Computed values

Calculations on InGa$_{2}$P$_{2}$As (space group I-4m2) with DFT (PBEsol) yield a bulk modulus of 73 GPa.

With SevenNet-l3i5 (machine-learned potential), we obtain for MgAg$_{2}$Sn (space group P4/mmm) a bulk modulus of 62 GPa.

Calculations on Nb$_{10}$GaGe (space group C2/m) with PET-MAD-S 1.6 (machine-learned potential) yield a bulk modulus of 142 GPa.

With HSE06 hybrid DFT, we obtain for YZrIn$_{4}$ (space group F-43m) a bulk modulus of 79 GPa.

With rVV10, we obtain for ordered SnS$_{0.75}$Se$_{0.25}$Te (space group P3m1) a bulk modulus of 35 GPa.

Calculations on LaGaAl (space group P6$_{3}$/mmc) with optPBE-vdW yield a bulk modulus of 64 GPa.

With DFT (PBEsol), we obtain for ordered Sc$_{0.625}$In$_{0.375}$N (space group Immm) a bulk modulus of 198 GPa.

Calculations on CaSnSe$_{2}$ (space group R-3m) with PET-OMat-S (machine-learned potential) yield a bulk modulus of 47 GPa.

With PET-OMat-S (machine-learned potential), we obtain for HfZr$_{2}$NbN$_{4}$ (space group P3m1) a bulk modulus of 252 GPa.

Calculations on La$_{2}$Rh$_{4}$CoNiB$_{2}$ (space group I4/mmm) with SevenNet-l3i5 (machine-learned potential) yield a bulk modulus of 149 GPa.

Calculations on MgPt2Al (space group P4/mmm) with DFT (PBEsol) yield a bulk modulus of 174 GPa.

Calculations on Mg$_{2}$BeHg$_{3}$Se$_{3}$Te$_{3}$ (space group Cm) with PET-MAD-S 1.6 (machine-learned potential) yield a bulk modulus of 44 GPa.

Calculations on CsTaTeO$_{6}$ (space group P312) with DFT (PBEsol) yield a bulk modulus of 52 GPa.

Calculations on HgPbSn2S3Se (space group Pm) with SOGGA yield a bulk modulus of 40 GPa.

Calculations on LiBa$_{2}$AgAs$_{2}$ (space group P-6m2) with PET-MAD-S 1.6 (machine-learned potential) yield a bulk modulus of 43 GPa.

With PET-MAD-S 1.6 (machine-learned potential), we obtain for LiCu$_{3}$TiTe$_{4}$ (space group P-43m) a bulk modulus of 39 GPa.

Calculations on SnGeSb2Te5 (space group R3m) with rVV10 yield a bulk modulus of 31 GPa.

With HSE06 hybrid DFT, we obtain for BaSrAuBi (space group F-43m) a bulk modulus of 34 GPa.

With HISS, we obtain for Pd$_{2}$AgAs (space group Fm-3m) a bulk modulus of 143 GPa.

Calculations on Ni$_{2}$Ga$_{2}$Sn (space group P-3m1) with PET-OMat-S (machine-learned potential) yield a bulk modulus of 106 GPa.

Calculations on Al4P3N (space group P-43m) with WC yield a bulk modulus of 104 GPa.

With DFT (PBEsol), we obtain for ordered Mg$_{0.5}$Cd$_{0.5}$SiSb$_{1.5}$P$_{0.5}$ (space group P1) a bulk modulus of 54 GPa.

With MACE-MPA-0 (machine-learned potential), we obtain for TiPt$_{4}$Al (space group Cmmm) a bulk modulus of 205 GPa.

With MACE-MPA-0 (machine-learned potential), we obtain for ZnZr$_{3}$N$_{4}$ (space group I4/mmm) a bulk modulus of 207 GPa.

With DFT (PBEsol), we obtain for ordered Mg$_{0.5}$Zn$_{0.5}$KF$_{3}$ (space group Fm-3m) a bulk modulus of 76 GPa.

Calculations on FrScS$_{2}$ (space group P6$_{3}$/mmc) with HSE06 hybrid DFT yield a bulk modulus of 49 GPa.

With PET-OMAD-S (machine-learned potential), we obtain for vanadium monoselenide (VSe) (space group P-6m2) a bulk modulus of 147 GPa.

With HISS, we obtain for InSnCu$_{4}$ (space group F-43m) a bulk modulus of 99 GPa.

Calculations on MoPtNi$_{2}$ (space group I-4m2) with DFT (PBEsol) yield a bulk modulus of 276 GPa.

With PET-OMat-S (machine-learned potential), we obtain for Mo$_{6}$Sn$_{2}$O (space group Fm-3m) a bulk modulus of 161 GPa.

Calculations on YAgZn (space group P-6m2) with DFT (PBEsol) yield a bulk modulus of 74 GPa.

With r2SCAN meta-GGA, we obtain for Au$_{2}$SnSb (space group R-3m) a bulk modulus of 86 GPa.